Computed values

1. Zr3GeS2Se6 in P1: r2SCAN+D3(BJ) (remark: doubtful: it includes the strain energy of another functional's geometry) enthalpy of formation -1.23 eV/atom
2. (11-20) CoNiCu2 surface in P-6m2, film 6.2 angstroms in thickness: HISS electron work function 4.25 eV
3. NbMoCr4 in F-43m: GGA-PBEsol average volume per atom 13.1 A^3/atom
4. ordered In0.5Ga0.5N in Pmc21: HSE lattice parameter a 3.343 Å, lattice constant b 11.65 Å, lattice parameter c 5.457 Å, density 6.642 g/cm³, mean nearest-neighbour (NN) spacing 1.993 Å, minimum interatomic distance 1.938 Å